Crystal; Symmetry; System; Theory; Remark; Formation energy [eV]
Pd₂GeO₆; -; neutral vacancy on the O sublattice (V(O)) (next to 2 Ge and 1 Pd) in a sheet, 27-atom simulation cell, with respect to the elemental phases; HSE06; -; 2.0
Sc₂Ca₂Sb₂P; I4/mmm; neutral vacancy on the Ca sublattice (V(Ca)), 35-atom simulation cell, with respect to the elemental phases; LDA; doubtful: it includes the strain energy of another functional's geometry; 1.8
KTaO3; Cmmm; neutral O vacancy (site 3 of 3), 30-atom cell, from the pure elements; HSE06; doubtful: it includes the strain energy of another functional's geometry; 6.6
Ni₂PtW; I4̄m2; neutral W antisite on the Ni site (W(Ni)) (site 2 of 2), 36-atom simulation cell, with respect to the elemental phases; HSE06; doubtful: it includes the strain energy of another functional's geometry; 1.3
ordered Sn₀.₅Ge₀.₂₅Si₀.₂₅; I4̄2d; neutral Si antisite on the Ge site (Si(Ge)), 32-atom simulation cell, with respect to the elemental phases; PET-OMAD-S (machine-learned potential); -; 0.2
RhLaAsO; P4/nmm; neutral vacancy on the La sublattice (V(La)), 32-atom simulation cell, with respect to the elemental phases; optB88-vdW; doubtful: it includes the strain energy of another functional's geometry; 6.3
Ga₄InAu₃Ba₂; P4̄m2; neutral Ga antisite on the Au site (Ga(Au)) (4-fold site), 30-atom simulation cell, with respect to the elemental phases; BEEF-vdW; doubtful: it includes the strain energy of another functional's geometry; 0.2
AlV₁₅; Pm3̄m; neutral vacancy on the vanadium sublattice (v(V)) (site 1 of 4), Al-rich limit, 32-atom supercell; AM05; doubtful: it includes the strain energy of another functional's geometry; 2.7